r²SCAN+rVV10 run on Al4Ti3C6 (R-3m), neutral C vacancy (next to 3 Al and 3 Ti), 52-atom cell, from the pure elements finished: formation energy = 0.93 eV
MS0 run on W4B3 (C2/m) finished: electronic density of states near the Fermi level (within about 0.2 eV) = 0.428 states/eV per atom
GGA-PBEsol run on scheelite-type calcium molybdate (I4_1/a), Co dopant on a Mo site (Co_Mo), 1 in 4 finished: net spin magnetisation per cell = 1 Bohr magnetons, highest spin magnetic moment among all atomic sites = 0.489 Bohr magnetons
HSE12s run on GaAuCa2 (P4/mmm), neutral Ga monovacancy (V_Ga), 32-atom cell finished: electronic density of states near the Fermi level (within about 0.4 eV) = 0.497 states/eV per atom
GGA-PBEsol run on TiLaSb2 (P4/nmm) finished: lowest zone-center optical phonon frequency (negative if imaginary) = 67.60 cm-1
r²SCAN+D3(BJ) run on arsenic(III) oxide (C2), Ge dopant on an As site (Ge_As), 1 in 12 finished: a = 8.453 Å, lattice parameter b = 4.522 Å, length of lattice vector c = 5.176 Å, mean dopant-site bond length (CN = 3) = 1.786 Å, volume change per atom = 0.621 %
optPBE-vdW run on LaB8 (P6/mmm) finished: electronic density of states near the Fermi level (within about 0.4 eV) = 0.414 states/eV per atom
r²SCAN run on VRb2Cl3F(100) slab (Immm), 4.2 Å film (remark: not the ground state) finished: highest spin magnetic moment among all atomic sites = 2.280 Bohr magnetons